With DFT-PBE, we obtain for MgAu3 in I4/mmm a ρ_calc of 14.38 g/cc, a cohesive energy per atom of 3.07 eV atom⁻¹ and a N(EF) of 0.26 per eV per atom.
With DFT-PBE, we obtain for Sr2CrNbO6 in Fm-3m a ρ_calc of 5.55 g/cc and a cohesive energy per atom of 6.05 eV atom⁻¹.
With DFT-r2SCAN, we obtain for ZrPd3 in P6_3/mmc a ρ_calc of 10.64 g/cc, a ΔE vs. competing phases of 19 meV/atom, a cohesive energy per atom of 5.32 eV atom⁻¹ and a N(EF) of 0.37 per eV per atom.
With DFT-r2SCAN, we obtain for MoClF2 in Imma a ρ_calc of 4.26 g/cc, a ΔE vs. competing phases of 63 meV/atom and a cohesive energy per atom of 4.24 eV atom⁻¹.
Calculations on K2MnCrO4 in I-4 with DFT-r2SCAN yield a ρ_calc of 3.30 g/cc, a ΔE vs. competing phases of 72 meV/atom and a cohesive energy per atom of 4.47 eV atom⁻¹.
With DFT-r2SCAN, we obtain for Eu2SiS4 in P2_1 a ρ_calc of 4.58 g/cc, a ΔE vs. competing phases of -46 meV/atom and a cohesive energy per atom of 4.75 eV atom⁻¹. Experimentally, Eu2SiS4 (monoclinic, P21/m) has a density of 4.561 g/cm³ (single crystal, calculated from X-ray cell).
With DFT-r2SCAN, we obtain for NbNiB in Cmcm a ρ_calc of 8.11 g/cc, a ΔE vs. competing phases of 27 meV/atom, a cohesive energy per atom of 6.35 eV atom⁻¹ and a N(EF) of 0.41 per eV per atom.
Calculations on Mn2Fe4Ir3Pt3 in P4/mmm with DFT-PBE yield a ρ_calc of 14.98 g/cc, a ΔE vs. competing phases of 9 meV/atom, a cohesive energy per atom of 5.75 eV atom⁻¹ and a N(EF) of 0.63 per eV per atom.
Calculations on Sr2CuRuO6 in I4/m with DFT-r2SCAN yield a ρ_calc of 6.08 g/cc, a cohesive energy per atom of 4.98 eV atom⁻¹ and a N(EF) of 0.32 per eV per atom.
Calculations on YCuGe in P-6m2 with DFT-r2SCAN yield a ρ_calc of 6.42 g/cc, a ΔE vs. competing phases of 42 meV/atom, a cohesive energy per atom of 4.69 eV atom⁻¹ and a N(EF) of 0.53 per eV per atom.
With r2SCAN+rVV10, we obtain for Li3AlS3 in P1 a ρ_calc of 1.92 g/cc and a cohesive energy per atom of 4.00 eV atom⁻¹.
Calculations on Si2O3(OH)2 in Ccc2 with DFT-r2SCAN yield a ρ_calc of 1.83 g/cc, a ΔE vs. competing phases of 34 meV/atom and a cohesive energy per atom of 5.46 eV atom⁻¹. As measured, Si2O3(OH)2 (monoclinic, P2/c) has a density of 2060 kg/m³.
Calculations on ordered K0.5Na0.5Se in P6_3/mmc with r2SCAN+rVV10 yield a ρ_calc of 3.07 g/cc, a ΔE vs. competing phases of 34 meV/atom and a cohesive energy per atom of 2.90 eV atom⁻¹.
With r2SCAN+rVV10, we obtain for CuAs2O3Cl in P6mm a ρ_calc of 4.52 g/cc and a cohesive energy per atom of 3.89 eV atom⁻¹.
With DFT-PBE, we obtain for SrMgGe in Pnma a ρ_calc of 3.90 g/cc, a cohesive energy per atom of 2.82 eV atom⁻¹ and a N(EF) of 0.02 per eV per atom.
With r2SCAN+rVV10, we obtain for TlSnF3 in P2_1 a ρ_calc of 6.85 g/cc and a cohesive energy per atom of 3.94 eV atom⁻¹.
With r2SCAN+rVV10, we obtain for SrPd2Zn2 in I4/mmm a ρ_calc of 7.48 g/cc, a cohesive energy per atom of 3.39 eV atom⁻¹ and a N(EF) of 0.368 per eV per atom.
Calculations on NaBaAu in P-62m with DFT-PBE yield a ρ_calc of 6.06 g/cc, a ΔE vs. competing phases of -7 meV/atom, a cohesive energy per atom of 2.51 eV atom⁻¹ and a N(EF) of 0.49 per eV per atom.
Calculations on La3Ni4P4O2 in I4/mmm with DFT-r2SCAN yield a ρ_calc of 6.31 g/cc, a ΔE vs. competing phases of 11 meV/atom, a cohesive energy per atom of 5.53 eV atom⁻¹ and a N(EF) of 0.40 per eV per atom.
With DFT-r2SCAN, we obtain for Li5Fe6P6 in Cmm2 a ρ_calc of 3.67 g/cc, a ΔE vs. competing phases of 45 meV/atom, a cohesive energy per atom of 3.84 eV atom⁻¹ and a N(EF) of 0.39 per eV per atom.
With DFT-r2SCAN, we obtain for Y3Ag3Ga8 in Immm a ρ_calc of 7.25 g/cc, a ΔE vs. competing phases of 1 meV/atom, a cohesive energy per atom of 3.63 eV atom⁻¹ and a N(EF) of 0.21 per eV per atom.
With DFT-PBE, we obtain for pyrite-type SiO2 a ρ_calc of 4.42 g/cc, a ΔE vs. competing phases of 575 meV/atom and a cohesive energy per atom of 5.81 eV atom⁻¹. In experiments on SiO2 (phase not stated), the density is 2.65 g/cm³ (crystalline) and the cohesive energy is 445.8 kcal/mol (atomization enthalpy of polymeric solid).
With DFT-r2SCAN, we obtain for BaSrFe2O6 in P4/mmm a ρ_calc of 6.13 g/cc, a ΔE vs. competing phases of 36 meV/atom, a cohesive energy per atom of 5.26 eV atom⁻¹ and a N(EF) of 0.13 per eV per atom.
Calculations on Ti3V2Zn4B10 in R3m with DFT-PBE yield a ρ_calc of 5.34 g/cc, a cohesive energy per atom of 5.57 eV atom⁻¹ and a N(EF) of 0.29 per eV per atom.